Task: estimate the r²SCAN+rVV10 result for initially bare m-HfO2(-111) after adsorption of 6.9 HF/nm² (1.31 nm² slab cell) (remark: a rebuilt layer, which a real surface needn't reach; from a provisional projection).
Answer: mean ICOHP of the intact back bonds to Hf before the modification (surface O bonded to 1 H of the added atoms) -4.36 eV and mean ICOHP of the intact back bonds to Hf after the modification (surface O bonded to 1 H of the added atoms) -3.21 eV